crystal, system, functional, remark, C11 [GPa], C12 [GPa], C13 [GPa], C33 [GPa], C44 [GPa]
wurtzite-structure Al0.83Sc0.17N with 8.33% of its cation sites occupied by Lu, "σ = 0, monodomain, single SQS configuration, Al36Sc8Lu4N48", r2SCAN+rVV10, not checked against measurements, 320, 149, 128, 250, 103